DFT results

- TaMnPd6 (space group P-6m2): PET-OMat-S (machine-learned potential) bulk modulus K 138 GPa
- LiMgPtAs (space group F-43m): MACE-MPA-0 (machine-learned potential) bulk modulus K 91 GPa
- hexagonal RbLiWO4 (space group P63), fixed RbLiCrO4 cell: DFT-HSE06 bulk modulus K 44 GPa
- RuIrO4 (space group Pmn21): SevenNet-0 (machine-learned potential) bulk modulus K 243 GPa
- LaFe2CoC (space group P4/mmm): DFT-r2SCAN bulk modulus K 128 GPa
- InGaO3 II, fixed InAlO3 cell: DFT-PBEsol bulk modulus K 239 GPa
- cubic Co7Au (space group Fm-3m), fixed Co7Cu cell: DFT-PBEsol (remark: doubtful: two programs disagree under PBEsol) bulk modulus K 311 GPa
- tetragonal Sr2Pd3ZnGa4 (space group P-4m2): DFT-PBEsol bulk modulus K 83 GPa
- monoclinic Ta2Ti3Si4 (space group P21/c): PET-OMAD-S (machine-learned potential) bulk modulus K 166 GPa
- rhombohedral Cd3HgS2Te2 (space group R3m): MACE-MPA-0 (machine-learned potential) bulk modulus K 39 GPa
- NiSeTe (space group P213): DFT-PBEsol bulk modulus K 101 GPa
- tetragonal Mo4IrRhNi2 (space group P4/mmm): DFT-HSE06 bulk modulus K 295 GPa
- trigonal Pt2ZnAl2 (space group P-3m1), external pressure of 8 GPa: DFT-r2SCAN bulk modulus K 198 GPa
- monoclinic Ta5Pt (space group C2/m): EAM (force field) bulk modulus K 190 GPa
- La2Ir4GaGe3 (space group P-4m2): SevenNet-0 (machine-learned potential) bulk modulus K 131 GPa
- CaNiSi3 (space group Cmmm): PET-OMat-S (machine-learned potential) bulk modulus K 93 GPa